Computed values

* regular Si-O bond near the interface of SiO2 on Si(001), 0.7 Å into the amorphous SiO2 from interface 1, total charge 0, reaction: among the atoms of Si-O + H2, a step that breaks H-H and forms Si-H and O-H: HISS (remark: one path at one site in one model; a more direct path may be much lower; not checked against measurements) forward reaction barrier 2.40 eV, back-reaction barrier, Eb,rev 0.67 eV
* a regular Hf-O bond near the interface of amorphous HfO2 on monolayer MoS2, 2.1 Å into the amorphous HfO2 from interface 1, total charge 0, reaction: Hf-O + H2 → Hf-H + H-O: RPBE (remark: one path at one site in one model; not checked against measurements) forward reaction barrier 0.52 eV, back-reaction barrier, Eb,rev 0.11 eV, reaction energy 0.41 eV